BaPdGe2 (R-3m), (11-20) surface, 4.3 Å film
functional: HSE06
calculated band gap: 0.0 eV

Hf4ZrCo5 (P4/mmm), (110) surface, 8.8 Å film
functional: PBEsol
average nearest-neighbour interatomic distance: 2.566 Å
separation of the film's two opposite outermost atomic planes: 6.788 Å
shortest nearest-neighbor distance: 2.486 Å

Br2Cs (I4/mmm), (100)-oriented surface, d_slab = 12.2 Å
functional: HLE17
calculated smallest valence-to-conduction band gap at the same k-point: 1.420 eV

Pd3AuP8 (R-3), neutral O interstitial, 24-atom cell, from the pure elements
functional: HSE06
remark: doubtful: it includes the strain energy of another functional's geometry
E_f: -0.3 eV

scheelite scandium orthovanadate, Pt_V defect, 1 of 4 replaced
functional: r²SCAN
net μ_spin per cell: 1 μ_B
maximum local spin moment: 0.350 μ_B

Pt3Si (C2/m), Fe_Pt defect (site 1 of 3), dopant: Fe, 16.7%
functional: PBEsol+DMFT
largest persistent d-electron local moment in the paramagnet: 1.878 μ_B
largest unscreened (instantaneous) d-shell local moment: 2.336 μ_B

AuPt4Sc (F-43m)
functional: PBEsol
K0: 212 GPa

uranium dibismuthide (UBi2) (P4/nmm)
functional: LDA
remark: not the ground state
density of states within about 0.2 eV of the Fermi energy: 3.325 states/eV per atom
spin polarization near EF: 85.94 %
maximum local spin moment: 1.904 μ_B
expt.: ordered moment = 2.1 μB (Cu2Sb type, for U, neutron diffraction)

ordered Mn3Ge0.5Si0.5 (P4/mmm), V_Mn[0] defect (next to 4 Ge and 8 Mn), calculated in a cell of 32 atoms
functional: r²SCAN
density of states within about 0.4 eV of the Fermi energy: 0.755 states/eV per atom
spin polarization near EF: -30.64 %
net μ_spin per cell: 69.13 μ_B
maximum local spin moment: 3.308 μ_B

copper germanium sulphide (Cu2GeS3) (Imm2), (010)-oriented surface, d_slab = 11.0 Å
functional: SG4
remark: doubtful
work function Φ: 4.6 eV

LiRbTe (P4/nmm)
functional: HSE06
remark: doubtful
orientationally averaged effective hole mass (harmonic average): 0.774 m_e

FeNi6Pd (P-6m2), V_Ni[0] defect (site 1 of 2), 24-atom cell, μi = μi(pure element)
functional: BEEF-vdW
remark: doubtful: it includes the strain energy of another functional's geometry
E_f: 0.9 eV

Pb4SnSe2Te3 (Imm2), (010) surface, 6.3 Å film
functional: HSE06
average nearest-neighbour interatomic distance: 2.892 Å
separation of the film's two opposite outermost atomic planes: 3.732 Å
shortest nearest-neighbor distance: 2.683 Å

B2 VRu (Pm-3m), Ni substituting for V, 1 in 16
functional: optB86b-vdW
remark: doubtful: it includes the strain energy of another functional's geometry
substitution energy E_sub: -0.4 eV

silver(III) fluoride (AgF3) (Im-3), V_F[0] defect, in the fluorine-rich limit, using a cell of 32 atoms
functional: r²SCAN
E_f: 1.5 eV

ordered Ta0.25Nb0.75B (Pm-3m)
functional: HSE06
density of states within about 0.4 eV of the Fermi energy: 0.160 states/eV per atom
Hill shear modulus: 162.5 GPa
Young's modulus (Voigt–Reuss–Hill average): 402.5 GPa
ω_max(Γ) of the simulation cell: 600.4 1/cm
energy of mixing ΔE_mix (reference states: TaB and NbB, both in space group Fm-3m): -0.942 meV per atom
Poisson's ratio from the Hill-averaged bulk and shear moduli: 0.238

Ba2La4O2Sb3 (I4/mmm), (101)-oriented surface, d_slab = 4.8 Å
functional: PBEsol
density of states within about 0.2 eV of the Fermi energy: 1.177 states/eV per atom

Ba3O6Ti2 (I4/mmm), (101)-oriented surface, d_slab = 3.9 Å
functional: PBEsol
work function Φ: 2.3 eV

C2SeSnV4 (P-6m2)
functional: HSE12
density of states within about 0.4 eV of the Fermi energy: 0.229 states/eV per atom

AlFeMnMo (P4mm)
functional: r²SCAN
a-axis length: 2.934 Å
c: 5.775 Å

Al4TaTi3 (C2/m), Ga_Al defect (site 1 of 2), 1 of 16 replaced
functional: r²SCAN
density of states within about 0.4 eV of the Fermi energy: 0.676 states/eV per atom

B2FeNi3 (Fmm2)
functional: PBEsol
a-axis length: 4.172 Å
lattice parameter b: 7.029 Å
c: 6.990 Å
crystallographic density Dx: 8.217 g/cm³
average nearest-neighbour interatomic distance: 2.107 Å
mean interatomic distance between iron and its 15 nearest neighbouring atoms: 2.446 Å

AgBr3Mn (C2/m)
functional: MS0
maximum local spin moment: 4.524 μ_B

CaPtZn3 (Cmcm)
functional: PET-OMAD-S (machine-learned potential)
ΔHf: -0.5 eV atom⁻¹

Al2CoFe (Pmma), Ga_Al defect (next to 2 Co and 6 Fe), 1 of 16 replaced
functional: SevenNet-0 (machine-learned potential)
substitution energy E_sub: 0.5 eV

Mg2Zn3S4Se (I-4m2), (100) surface, 7.8 Å film
functional: PBEsol+D3(BJ)
calculated band gap: 2.6 eV

NiRu2Sc3Sn3 (P-62m), (10-10)-oriented surface, d_slab = 12.8 Å
functional: r²SCAN
work function Φ: 3.9 eV

Ca2Cu4Ge3Zn (P-4m2)
functional: PBEsol
density of states within about 0.4 eV of the Fermi energy: 0.392 states/eV per atom

Al2AsSb (Pmc21)
functional: LDA
frequency of the lowest Γ-point optical mode (negative values denote imaginary frequencies): 50.05 1/cm

Ge13Si (R3)
functional: r²SCAN
a-axis length: 10.58 Å
c: 9.796 Å

Co2TaTi (P4/mmm), (110)-oriented surface, d_slab = 4.0 Å
functional: MS0
remark: doubtful: it includes the strain energy of another functional's geometry
surface energy γ: 2.4 J m⁻²

Co2NiPt (I4/mmm)
functional: HSE12s
density of states within about 0.2 eV of the Fermi energy: 0.408 states/eV per atom
spin polarization near EF: -55.45 %
maximum local spin moment: 2.430 μ_B